Simulation summary

With DFT (PBEsol), we obtain for MnNi3O4 (P2/m) (-1% (001) biaxial strain) a net magnetization of 0.00 Bohr magnetons per atom. Calculations on BaSrCaMgSi2O8 (P3m1) (+3% [0001] uniaxial strain, lateral dimensions fixed) with rigid-ion Morse (force field) yield an energy relative to the unstrained structure of 7.616 meV atom⁻¹ and an axial stress under uniaxial loading (tensile positive) of 5.822 GPa.